{"formula": "GaAl3NbZr", "sg": "R3m, No. 160", "xc": "PBEsol+DMFT", "calculated band gap [eV]": 0.0}
{"formula": "Mg3BeSeTeS2", "sg": "Cm, No. 8", "xc": "mTASK", "calculated band gap [eV]": 5.1}
{"formula": "HfCuSn", "sg": "F-43m", "xc": "DFT-r2SCAN", "calculated band gap [eV]": 0.0}
{"formula": "Sc4Sb3S", "sg": "Cmmm, No. 65", "xc": "rMS-RPBEl", "calculated band gap [eV]": 0.0}
{"formula": "SnS2 (stannic sulfide)", "sg": "I-42d, No. 122", "xc": "DFT-PBEsol", "calculated band gap [eV]": 1.8, "experiment": "SnS2 (P-3m1): band gap = 2.2 eV (n-type)"}
{"formula": "BTaO4", "sg": "I41/amd, No. 141", "xc": "DFT-HSE06", "calculated band gap [eV]": 5.3}
{"formula": "TaNi2PO7", "sg": "Cm, No. 8", "xc": "DFT-HSE06", "remark": "not the ground state", "calculated band gap [eV]": 4.6}
{"formula": "In2LiPd", "sg": "Fm-3m, No. 225", "xc": "HSE12s", "calculated band gap [eV]": 0.0}
{"formula": "MoCr3Nb2", "sg": "R-3m, No. 166", "case": "ε_biax = -0.5% in the (0001) plane", "xc": "MN15-L", "calculated band gap [eV]": 0.0}
{"formula": "SnCu2MgTe3Se", "sg": "Cm, No. 8", "xc": "DFT-HSE06", "calculated band gap [eV]": 0.9}
{"formula": "tungstenite (tungsten(IV) sulfide)", "sg": "P63/mmc, No. 194", "xc": "MVS", "calculated band gap [eV]": 1.2, "experiment": "band gap = 1.4 eV (bulk, indirect)"}
{"formula": "cubic trisodium antimonide", "xc": "DFT-r2SCAN", "calculated band gap [eV]": 1.2, "experiment": "Na3Sb (hexagonal, Na3As type, P63/mmc): band gap = 1.1 eV (n-type)"}
{"formula": "CdSiN2", "sg": "I-42d, No. 122", "xc": "DFT-r2SCAN", "calculated band gap [eV]": 2.2}
{"formula": "MnRb2Cl5Br", "sg": "I4mm, No. 107", "xc": "r²SCAN0", "calculated band gap [eV]": 2.3}
{"formula": "NbNi6Cd", "sg": "P4/mmm", "xc": "r²SCAN+rVV10", "calculated band gap [eV]": 0.0}
{"formula": "cinnabar-type mercury(II) selenide", "xc": "vdW-DF3-opt1", "calculated band gap [eV]": 0.6, "experiment": "HgSe (F-43m): band gap = 0.0 eV (zero-gap material)"}